{"compound": "a shorted capacitor of wurtzite Al0.67Sc0.33N (0001) between Mo(110) electrodes", "system": "8 cation planes thick, ordered alloy with zigzag chains of the rarer cation, bcc Mo strained to fit the film, single domain, with 1/3 O added for each outermost cation at its top interface, polarized toward the top interface, at the interface that the polarization points away from", "method": "r2SCAN+rVV10", "remark": "not checked against measurements; an interface reacted", "number of contacts from film Sc to electrode Mo, normalized by interface area [per nm²]": 15.7, "minimum d(Sc–Mo) across the interface (film Sc, electrode Mo) [Å]": 2.74, "average contact length d_avg from scandium in the film to molybdenum in the electrode [Å]": 3.28}